Simulation summary

Crystal, Space group, Case, Method, Remark, Result, measured
MnIrP, P-62m, -, optB88-vdW, -, electronic density of states near the Fermi level (within about 0.2 eV) 0.508 states/eV per atom; spin polarisation near the Fermi level -66.76 %; maximum spin magnetic moment on a single atom 3.125 μB, -
Sr2Pd4As3, I-4m2, at 4 GPa, r2SCAN+rVV10, -, electronic density of states near the Fermi level (within about 0.2 eV) 0.408 states/eV per atom, -
PtIr4Al5, P4/m, -, DFT (r2SCAN), -, electronic density of states near the Fermi level (within about 0.2 eV) 0.385 states/eV per atom, -
Hf7Mo, P4/mmm, -, AM05, -, electronic density of states near the Fermi level (within about 0.2 eV) 1.457 states/eV per atom, -
manganese monosilicide, P213, cell parameters taken from WSi, TM, -, electronic density of states near the Fermi level (within about 0.2 eV) 0.421 states/eV per atom; spin polarisation near the Fermi level -37.49 %; maximum spin magnetic moment on a single atom 2.326 μB, "unstrained MnSi (B20, P213): ordered moment = 0.4 μB (for Mn, approximate, helical ordered state)"
In2O2Te, I4/mmm, cell parameters taken from Bi2O2Te, DFT (LDA), -, electronic density of states near the Fermi level (within about 0.2 eV) 0.479 states/eV per atom, -
Zr4As3O, Cmmm, -, hybrid DFT (HSE06), -, electronic density of states near the Fermi level (within about 0.2 eV) 0.385 states/eV per atom, -
Fe2ZrSi2, I4/mmm, -, DFT (r2SCAN), -, electronic density of states near the Fermi level (within about 0.2 eV) 0.701 states/eV per atom, -
Co4NiCu3, R-3m, -, TM, -, electronic density of states near the Fermi level (within about 0.2 eV) 0.922 states/eV per atom; spin polarisation near the Fermi level -67.12 %; maximum spin magnetic moment on a single atom 1.743 μB, -
SnSi4C, Imm2, -1.2% (001) biaxial strain, rSCAN, -, electronic density of states near the Fermi level (within about 0.2 eV) 0.157 states/eV per atom, -
Mn6SiGeC2, I-42m, -, hybrid DFT (HSE06), doubtful: it relaxed to a cell whose proportions differ from the given one's by over 8%, electronic density of states near the Fermi level (within about 0.2 eV) 0.327 states/eV per atom; spin polarisation near the Fermi level -44.10 %; maximum spin magnetic moment on a single atom 3.805 μB, -
Ta8Co, I4/mmm, "(001) biaxial strain, ε∥ = -3%, ε⊥ = 0", r2SCAN+rVV10, -, electronic density of states near the Fermi level (within about 0.2 eV) 0.726 states/eV per atom; E_strain 48.90 meV per atom; average of the two in-plane principal stresses (tension taken as positive) -16.55 GPa, -
SmSnO, P4/nmm, -, hybrid DFT (HSE06), -, electronic density of states near the Fermi level (within about 0.2 eV) 0.210 states/eV per atom; spin polarisation near the Fermi level 11.33 %; maximum spin magnetic moment on a single atom 4.934 μB, -
CeLi2Au3, P4/mmm, -, hybrid DFT (HSE06), -, electronic density of states near the Fermi level (within about 0.2 eV) 0.495 states/eV per atom, -
scandium phosphide, P-6m2, "ε_[11-20] = -3%, uniaxial", DFT-PBEsol, -, electronic density of states near the Fermi level (within about 0.2 eV) 0.143 states/eV per atom; E_strain 7.133 meV per atom; uniaxial stress (tension positive) -3.998 GPa, -
scandium monotelluride, P63/mmc, "(0001) biaxial strain, ε∥ = +2%, ε⊥ = 0", LDA (VWN), -, electronic density of states near the Fermi level (within about 0.2 eV) 0.669 states/eV per atom, -
K2TaBr6, Fm-3m, +0.75% (001) biaxial strain, MS2, -, electronic density of states near the Fermi level (within about 0.2 eV) 1.006 states/eV per atom, -
Ag5CuO2Te, P4/mmm, cell parameters taken from Na5CuO2Te, DFT-PBEsol, -, electronic density of states near the Fermi level (within about 0.2 eV) 0.281 states/eV per atom, -
SnAu, R-3m, -, DFT (LDA), -, electronic density of states near the Fermi level (within about 0.2 eV) 0.414 states/eV per atom; mean Fermi speed 13.45 10⁵ m/s, -
AuIn2, Fm-3m, -1.5% uniaxial strain along [111], r2SCAN+SOC, -, electronic density of states near the Fermi level (within about 0.2 eV) 0.325 states/eV per atom; mean Fermi speed 11.44 10⁵ m/s; E_strain 0.674 meV per atom; uniaxial stress (tension positive) -0.960 GPa, -
Au2Pb3, P63/mmc, +1% biaxial strain in the (0001) plane, DFT (LDA), -, electronic density of states near the Fermi level (within about 0.2 eV) 0.509 states/eV per atom, -
RuAl4Ni5, P3m1, cell parameters taken from RuCo4Ni5, hybrid DFT (HSE06), -, electronic density of states near the Fermi level (within about 0.2 eV) 0.324 states/eV per atom; spin polarisation near the Fermi level -5.49 %; maximum spin magnetic moment on a single atom 1.115 μB, -
MnCoZn2, I4/mmm, at 3 GPa, DFT (r2SCAN), -, electronic density of states near the Fermi level (within about 0.2 eV) 0.272 states/eV per atom; mean Fermi speed 7.111 10⁵ m/s; spin polarisation near the Fermi level -9.72 %; elastic stiffness coefficient c11 156.0 GPa; elastic stiffness coefficient c12 191.2 GPa; elastic stiffness coefficient c13 104.9 GPa, -
SnV2Te4, C2/m, -, DFT (LDA), -, electronic density of states near the Fermi level (within about 0.2 eV) 0.579 states/eV per atom, -
RuGe2, C2/m, -, SG4, -, electronic density of states near the Fermi level (within about 0.2 eV) 0.217 states/eV per atom, -
Ru2Pt4CoCu, C222, -, TM, -, electronic density of states near the Fermi level (within about 0.2 eV) 1.043 states/eV per atom; spin polarisation near the Fermi level -7.67 %; maximum spin magnetic moment on a single atom 1.774 μB, -
Ti2TaAl, P4/mmm, -, PBEsol+SOC, -, electronic density of states near the Fermi level (within about 0.2 eV) 1.059 states/eV per atom, -
La2Co4InGa3, P-4m2, +0.5% uniaxial strain along [001], DFT (r2SCAN), -, electronic density of states near the Fermi level (within about 0.2 eV) 0.602 states/eV per atom; E_strain 0.075 meV per atom; uniaxial stress (tension positive) 0.462 GPa, -
Hf6NiGa2, P-62m, -0.5% uniaxial strain along [0001], DFT (LDA), -, electronic density of states near the Fermi level (within about 0.2 eV) 1.063 states/eV per atom, -
PdHBr6, C2/m, -, r2SCAN+D3(BJ), -, electronic density of states near the Fermi level (within about 0.2 eV) 0.679 states/eV per atom, -
RhPdAs, P-62m, -, DFT-PBEsol, -, electronic density of states near the Fermi level (within about 0.2 eV) 0.281 states/eV per atom, -
Y3Rh2Pt, P4/mmm, -, r2SCAN+SOC, doubtful, electronic density of states near the Fermi level (within about 0.2 eV) 0.411 states/eV per atom, -